Calculated properties

Al<sub>0.25</sub>Ga<sub>0.75</sub>N(0001)–Al<sub>2</sub>O<sub>3</sub> interface structure, O atom (bonded to 2 Al at 1.76 to 1.79 Å and 1 Ga at 2.06 Å; 2.5 Å from the defect's centre; 1.1 Å into the amorphous Al2O3 from the interface at the Ga face (0001) of Al0.25Ga0.75N) at an O vacancy (charge +2; 3.0 Å into the amorphous Al2O3 from the interface at the Ga face (0001) of Al0.25Ga0.75N) in a stack; HSE06 ΔSCF (remark: atoms' shifts narrowly missed their lab check; one small model of the interface; the glass has partly ordered); O 1s binding energy shift relative to the average inside the defect-free amorphous Al<sub>2</sub>O<sub>3</sub>: 0.97 eV
amorphous 1:3:6 indium-gallium-zinc oxide, O atom (bonded to 1 Ga and 3 Zn; 3.37 Å from the defect) at interstitial H (charge -1; as a hydroxyl; nearest metals Zn at 2.4 Å, Ga at 2.4 Å, Zn at 2.5 Å, Zn at 2.6 Å and Ga at 2.6 Å); r²SCAN (remark: not checked against measurements; a learned potential made the glass; metals trap two of the electrons, and in HSE06 such forms are almost never as stable as charge +1; includes a lasting rearrangement of the glass; without the cell's charged background, about 0.2 eV higher per unit of positive charge; with the core hole its sign may differ); initial-state O 1s binding energy relative to the average for oxygen in the defect-free film: 0.16 eV; change in the atom's initial-state O 1s binding energy on introducing the defect: -0.58 eV
initially bare W(110), then modified (added H: 7.1 per nm²), recoil ejection of WH from the surface, kick along the outward normal to the group WH as a whole with ligands that it shared with its neighbours, which has 10 W-W, 2 W-H and 2 H-W bonds to the surface and whose W lies 1.07 Å below the highest atom, 0.85 nm² cell at 0 K, one trajectory after a recoil of 11.43 eV, the departing fragment being the kicked atoms with any ligands that hung on them, less any that have broken away; r2SCAN molecular dynamics; rise of the departing fragment at 167.08 fs: 3.51 angstrom; rise of the departing fragment at 215.22 fs: 4.00 angstrom; rise of the departing fragment at 267.94 fs: 4.51 angstrom
α-cristobalite SiO2(101) with 2.4 OSiMe3 and 2.4 OH per nm², reaction O-H* + WF6 → O-WF5* + HF (first ligand exchange), 1.63 nm² cell; r2SCAN+rVV10 (remark: charges from the smooth valence density); effective Bader charge at the TS geometry of the O atom taking part in the reaction: -1.37 e; effective Bader charge at the TS geometry of the H atom taking part in the reaction: 0.71 e; effective Bader charge at the TS geometry of the W atom taking part in the reaction: 3.37 e; effective Bader charge at the TS geometry of the F atom taking part in the reaction: -0.71 e
uncoated rutile-phase TiO<sub>2</sub>(110), ordered monolayer of the phosphonic acid C12H11O3P (R-PO(OH)2 → RPO3H* + H*, R = biphenyl-4-yl, H* on a surface anion), Γ = 5.23 molecules nm⁻², 2/cell; rev-vdW-DF2 (remark: this kind of calculation missed its lab check; sensitive to the slab's thickness; not every molecule is bonded to the surface; protons moved, so the layer isn't quite the equation's product); film thickness from the topmost atom of the uncoated substrate to the topmost atom of the monolayer, ignoring hydrogen: 11.0 angstrom
InP (indium monophosphide) (P6<sub>3</sub>mc, #186), WZ, [2-1-10] tension, other σ<sub>ij</sub> = 0; RPBE; tensile stress (true) at 15% extension: 8.09 GPa; tensile stress (true) at 17.5% extension: 8.68 GPa; tensile stress (true) at 20% extension: 9.12 GPa; tensile stress (true) at 22.5% extension: 9.43 GPa; tensile stress (true) at 25% extension: 9.65 GPa; tensile stress (true) at 27.5% extension: 9.76 GPa
amorphous In-Ga-Zn oxide (In:Ga:Zn = 1:4:1), O atom (bonded to 1 In and 2 Ga; 3.95 Å from the defect) at interstitial H (charge +1; as a hydroxyl; nearest metals Ga at 2.3 Å, In at 2.5 Å, In at 2.5 Å, Ga at 2.6 Å and Ga at 2.8 Å); HSE06 on r2SCAN geometries (remark: such values missed their lab check; a learned potential made the glass); C_Q (e²qQ/h) of ¹⁷O: 5.60 MHz
cubic yttrium sesquioxide, fluorine-on-oxygen substitution adjacent to a hafnium-on-yttrium substitution, global-minimum configuration found for each charge state; DD-r2SCAN (remark: the pair may not be bound; its two charges lie on unlike sites or axes; not checked against measurements); (0/2+) charge transition level above the VBM: 5.39 eV; d(E<sub>T</sub> − E<sub>V</sub>)/dp, +2/0 level: 8 meV/GPa; d(E<sub>C</sub> − E<sub>T</sub>)/dp, +2/0 level: 21 meV/GPa
amorphous oxide of In and Ga in the atomic ratio 1:2, Ga atom (bonded to 5 O; 3.66 Å from the defect) at interstitial H (charge +1; as a hydroxyl; nearest metals Ga at 2.4 Å, In at 2.6 Å, In at 2.7 Å, In at 3.0 Å and Ga at 3.1 Å); r²SCAN (remark: such values missed their lab check; a learned potential made the glass); nuclear quadrupole coupling constant C_Q of ⁷¹Ga: 22.9 MHz; EFG asymmetry parameter η: 0.87
reaction AlH3(N(CH3)3)* → AlH3* + N(CH3)3* on Al-terminated RuAl(100) precovered with 1.9 dmbd per nm², 1.61 nm² cell, dmbd: 2,3-dimethylbutadiene; harmonic transition-state theory on optB88-vdW//rev-vdW-DF2 (remark: the same calculation in rev-vdW-DF2 missed its lab check on clean surfaces' barriers; only an estimate, as no saddle converged; may be too fast, as any rise to the separated fragments isn't counted); decadic logarithm of the forward rate coefficient in s⁻¹ at 200 °C: 3.7; decadic logarithm of the forward rate coefficient in s⁻¹ at 300 °C: 5.5; decadic logarithm of the forward rate coefficient in s⁻¹ at 400 °C: 6.8; log10 of the reactive sticking probability at 300 °C, assuming no blocking by the layer: 0.0
gas-phase reaction of Ir(hfac)(CO) with CH<sub>3</sub>OH to give IrH(CH<sub>3</sub>O)(hfac)(CO), hfac: hexafluoroacetylacetonate; ωB97X-D3(BJ); entropy of reaction at 298 K and 1 bar: -168.4 J/(mol K); zero-point energy correction to the reaction enthalpy: -0.8 kJ/mol
a Si dangling bond (backed by two Si and one O) near the interface of HfO2 on Si(001), 0.4 Å into the Si from interface 1, the upper (001) face of Si against HfO2, total charge 0, reaction: Si-H + NH3 → Si-NH2 + H2; HSE06 (remark: one path at one site in one model; not checked against measurements); activation barrier in the forward direction: 1.45 eV
zinc-blende CdTe (F-43m), Na on Cd's site next to a vacancy of Te, charge -1; r²SCAN; average Bader charge of 2 Te atoms 5.4 Å from the defect center: -0.62 e
rhombohedral dibismuth triselenide (R-3m, #166), iron-on-bismuth substitution; HSE06 (remark: this method missed its lab check on levels); zero-phonon energy for electron capture at a centre of charge 0: 0.60 eV; reorganisation energy λ for electron capture by a centre of charge 0: 0.26 eV; average phonon energy for electron capture in charge state 0: 18 meV; lower bound to the Huang-Rhys S factor for electron capture at a centre in charge state 0: 14.3; classical barrier for nonradiative electron capture in the 0 charge state: 0.12 eV; free-to-bound emission peak (radiative electron capture, initial q = 0): 0.35 eV
Y,V-codoped polar orthorhombic ZrO<sub>2</sub> (Pca2₁) with 3.12% Y and 3.12% V on the cation sites, unstressed, one Zr<sub>30</sub>YVO<sub>64</sub> SQS, uniform polarization inversion, polar → tetragonal → reversed polar; PBEsol (remark: not checked against measurements); switching barrier E<sub>b</sub>: 23.8 meV per formula unit; ΔE(reversed − initial), same dopant site occupancy: -4.1 meV per formula unit; half of the polarisation reversal 2P_s along the c-axis: 49.4 μC/cm²
amorphous 3:1:1 indium-gallium-zinc oxide, H atom (neighbours In at 1.83 Å (which has 5 O), In at 1.97 Å (4 O); nearest O at 2.79 and 2.79 Å) at an O vacancy holding one H (charge 0; as H on metal; the missing O was bonded to 3 In; nearest metals In at 2.0 Å, In at 2.1 Å, In at 2.1 Å, Ga at 3.5 Å and In at 3.8 Å); LAK on r2SCAN geometries (remark: a learned potential made the glass; it may ionize in a larger cell; this form is never the stable one in HSE06); s-orbital spin population in the atom's PAW sphere: 0.025 electrons
unsupported (0001)-oriented slab of 4 cation layers from the P-3m1 hexagonal polymorph of La<sub>2</sub>O<sub>3</sub>, Miller-indexed on a 3.9 × 3.9 × 6.1 Å cell, 2×2 surface supercell, 2 N for 3 O, 1 times on each face per 53 Å² cell; HSE06 on r2SCAN+rVV10 geometries (remark: not checked against measurements); E<sub>surf</sub> (mean of both faces, relative to the crystal and free NH3 and H2O at 0 K): 2.81 J/m^2; energy relative to the bulk hexagonal (P-3m1) phase and free NH3 and H2O at 0 K: 1170.5 meV per cation; reaction energy per 3 O replaced by 2 N in the bare film, consuming NH<sub>3</sub> and releasing H<sub>2</sub>O (negative if favorable): 6.947 eV; magnitude of the vacuum-level offset between the two faces: 0.00 eV; change in ionization potential relative to the bare film (from the bulk VBM, averaged over both surfaces): -0.35 eV
Ta2Si (I4/mcm), free-standing 0.39 nm thick (101) film, 6 atomic layers, both faces Ta-terminated and cut 0.34 Å above the next Si layer, 300 K, current along [1-1-1]; PBEsol on rescaled r2SCAN geometries (remark: not checked against measurements); ballistic electrical conductance per unit width with a rigid -0.2 eV shift of the Fermi level: 3.42 G₀/nm; ballistic electrical conductance per unit width with a rigid -0.1 eV shift of the Fermi level: 2.98 G₀/nm; ballistic electrical conductance per unit width with a rigid +0.1 eV shift of the Fermi level: 2.16 G₀/nm; ballistic electrical conductance per unit width with a rigid +0.2 eV shift of the Fermi level: 1.99 G₀/nm
SiO2 on the polar faces of 4H-SiC (model 4), C atom (bonded to 3 Si at 1.88 to 1.91 Å and 1 P at 1.89 Å; bonded to the added P; 1.3 Å into the 4H-SiC from the interface at the Si face (0001) of 4H-SiC) at a C dangling bond (backed by three C, a C on a Si site of the top layer) with P in place of the C (charge 0; 0.6 Å into the 4H-SiC from the interface at the Si face (0001) of 4H-SiC) in a stack; PBEsol ΔSCF on HSE06 geometries (remark: atoms' shifts narrowly missed their lab check; one small model of the interface); ΔBE(C 1s) vs. the interior average of defect-free 4H-SiC: 0.39 eV; initial-state component of the C 1s binding-energy shift, referenced to the average peak position inside pristine 4H-SiC: 0.35 eV; core-hole screening component of the carbon 1s XPS shift from the mean peak position inside the 4H-SiC without the defect: 0.04 eV
NiCl<sub>2</sub>(10-14) + 1 NiCl<sub>2</sub> unit, reaction Ni(THF)2* + 2 Cl* → NiCl2(THF)2(g) at the added Ni atom (originally bonded to 4 Cl), cell area 1.44 nm²; ωB97M-V//r2SCAN+rVV10 (remark: not checked against measurements); energy cost of releasing the etch product from the surface into the gas phase: 2.14 eV
fluorinated monoclinic HfO<sub>2</sub>(-111) surface at a F coverage of 18.3 nm⁻², reaction Hf(CF3COO)3* + F* → Hf vacancy + HfF(CF3COO)3(g) at a top Hf atom (originally bonded to 6 F; already out on the surface, 6.3 Å from its lattice site), on a reconstructed surface, cell area 1.31 nm²; ωB97M-V//r2SCAN+rVV10 (remark: not checked against measurements; includes a rearrangement of the surface; the surface has many rebuilt forms, and lower ones may exist; the surface is metastable, as it has a lower form); energy cost of releasing the etch product from the surface into the gas phase: 4.21 eV
HfSiO<sub>4</sub> (hafnium(IV) silicate) (I4<sub>1</sub>/amd, #141), nitrogen-on-oxygen substitution adjacent to a phosphorus-on-silicon substitution, charge +1, spin 1/2, about Cs symmetry, nucleus: Hf with 7 O at 2.07 to 2.29 Å and 1 N at 2.24 Å, 2.24 Å from the atom with the most spin; PBEsol on HSE06 geometries (remark: the isotropic part lacks core polarization); isotropic hyperfine coupling constant of ¹⁷⁷Hf: -15.7 MHz; ¹⁷⁷Hf dipolar HFC A<sub>dip</sub> (A∥ = A<sub>iso</sub> + 2A_dip): -0.87 MHz
4H-carborundum, carbon antisite on the silicon site adjacent to a magnesium-on-silicon substitution, 4H polytype, charge 0, spin 1, on the hexagonal site of Si and the quasi-cubic site of Si, about C1 symmetry, nucleus: C with 3 Si at 1.85 Å and 1 Mg at 2.17 Å, 3.15 Å from the atom with the most spin; HSE06 (remark: the ground state is unsure); ¹³C Fermi contact term a: 21.3 MHz; dipolar part of the ¹³C hyperfine interaction, (A∥ − A<sub>iso</sub>)/2: 22.2 MHz; net unpaired spin inside the atomic Voronoi polyhedron: 0.468 electrons; s-orbital spin population in the atom's PAW sphere: 0.014 electrons; site-projected net spin of p character (PAW sphere): 0.252 electrons
MoOCl<sub>4</sub> adsorbed on Si-precovered Mo(110) with 10.7 Si atoms per nm², A = 1.12 nm²; RPBE//rev-vdW-DF2 (remark: the same calculation in rev-vdW-DF2 missed its lab check on clean surfaces; the surface itself rearranges; an adsorbed state may be short-lived; it may split as it lands; a ligand has nearly left the adsorbed molecule; the clean surface was searched harder than the layer); ΔE<sub>ads</sub> relative to the clean surface (positive = weaker adsorption): 2.57 eV
baddeleyite (zirconium(IV) oxide), platinum-on-zirconium substitution, charge +1, spin 1/2, about C1 symmetry, nucleus: Zr with 7 O at 2.04 to 2.34 Å, 2.34 Å from the atom with the most spin; HSE06; net unpaired spin inside the atomic Voronoi polyhedron: -0.007 electrons; s-orbital spin population in the atom's PAW sphere: -0.001 electrons; N<sub>d</sub>↑ − N<sub>d</sub>↓ in the atom's PAW sphere: -0.005 electrons
the reaction cyclo[C(CH3)(SiCl3)CHCHCHCH]* → cyclo[C(CH3)(SiCl2)CHCHCHCH]* + Cl* on Si-terminated HfSi(210) (axes b < c < a); harmonic transition-state theory on optB88-vdW//rev-vdW-DF2 (remark: the same calculation in rev-vdW-DF2 missed its lab check on barriers); decadic logarithm of the forward rate coefficient in s⁻¹ at 200 °C: 5.2; decadic logarithm of the forward rate coefficient in s⁻¹ at 300 °C: 6.6; decadic logarithm of the forward rate coefficient in s⁻¹ at 400 °C: 7.5; log10(k<sub>rev</sub>/s⁻¹) at 300 °C, per site at unit coverages: -11.4; log10 of the reactive sticking probability at 300 °C: -1.9
2H-phase WSe<sub>2</sub> (P63/mmc) with 4.17% Zr-for-W substitution (dopant concentration 6.7×10²⁰ cm⁻³), bulk layered structure, superlattice of neutral dopant atoms, dopant-free r2SCAN+rVV10 cell parameters; r2SCAN on r2SCAN+rVV10 geometries (remark: the same calculation in HSE06 missed its lab check); Δm*<sub>opt</sub>/m*<sub>opt</sub> due to SOC (undoped host, rigid bands, same p): 2 %
hydroxylated m-HfO<sub>2</sub>(-111) with 2.3 terminal and 2.3 bridging OH groups per nm², band of the antisymmetric Hf-O stretch of O bonded to three Hf (mixed with the antisymmetric Hf-O stretch of O bonded to two Hf; skeletal bend at Hf bonded to seven O; one mode per cell) at the reacting site after the step (O)2HfCl2* + H2O → (O)2HfCl(OH)* + HCl (earlier: HfCl4 binds at O-H and loses Cl as HCl, then the grafted group loses Cl as HCl to another O-H), simulation cell of 1.3 nm²; r2SCAN+rVV10 (remark: not checked against measurements; the product may have lower forms); integrated IR absorption intensity per cell, polarised along the surface normal: 220 km/mol
Langmuir–Hinshelwood step Ir(CH<sub>2</sub>CHCH<sub>2</sub>)<sub>3</sub>* + O* → Ir(CH<sub>2</sub>CHCH<sub>2</sub>)<sub>2</sub>(CH<sub>2</sub>CCH<sub>2</sub>)* + OH* on the (111) surface of Ir precovered with 7.4 O per nm², A = 1.61 nm²; harmonic transition-state theory on optB88-vdW//rev-vdW-DF2 (remark: the same calculation in rev-vdW-DF2 missed its lab check on clean surfaces' barriers; the barrier may be too low, as DFT didn't follow the whole path; may be too fast, as any rise to the separated fragments isn't counted); log10 of the site-normalized forward rate constant in s⁻¹ at unit coverages, 200 °C: 7.0; log10 of the site-normalized forward rate constant in s⁻¹ at unit coverages, 300 °C: 7.9; log10 of the site-normalized forward rate constant in s⁻¹ at unit coverages, 400 °C: 8.6
atomic Si adsorbed on the Si/W-terminated surface of (110)-oriented C11b WSi<sub>2</sub>, unreconstructed surface; PBEsol (remark: the same calculation in r2SCAN missed its lab check on pure metals' adatoms; this ideal face wouldn't be stable in equilibrium); migration barrier parallel to [-110]: 0.59 eV; migration barrier perpendicular to [-110]: 0.59 eV
sapphire (aluminum(III) oxide), calcium-on-aluminum substitution adjacent to a hafnium-on-aluminum substitution, charge +1, spin 1/2, about C1 symmetry, nucleus: Al with 6 O at 1.84 to 1.97 Å, 1.87 Å from the atom with the most spin; r2SCAN on HSE06 geometries; ²⁷Al quadrupolar coupling constant: 1.29 MHz; net unpaired spin inside the atomic Voronoi polyhedron: -0.004 electrons
amorphous 1:3:2 indium-gallium-zinc oxide, O atom (bonded to 1 In and 2 Ga; 2.55 Å from the defect) at an O vacancy with one H 2.1 Å away (charge -1; as H on metal; the missing O was bonded to 1 In, 1 Ga and 1 Zn; the metals nearest to the vacant site are Zn at 1.5 Å, Ga at 1.6 Å, In at 2.4 Å, Ga at 3.1 Å and Zn at 3.3 Å); r²SCAN (remark: such values missed their lab check; a learned potential made the glass; the structure isn't a minimum in HSE06; metals trap two of the electrons, and in HSE06 such forms are almost never as stable as charge +1); C_Q (e²qQ/h) of ¹⁷O: 5.37 MHz; EFG asymmetry parameter η: 0.68